Task: estimate the r2SCAN meta-GGA result for a (011)-oriented surface of yttrium aluminum silicide (Y2Al3Si4) (Cmce).
Answer: γ_surf 0.94 J m⁻²

Q: What does r2SCAN+U, scaled to measurement give for Ca3Al3SbSi2O14 (P321)?
A: The Mn²⁺ emission energy (r2SCAN+U) is 1.96 eV.